[r²SCAN+SOC] AgZn₂GaTe₄ (#121): undoped Seebeck coefficient at 600 K = -556 μV K⁻¹, undoped Seebeck coefficient at 900 K = -343 μV K⁻¹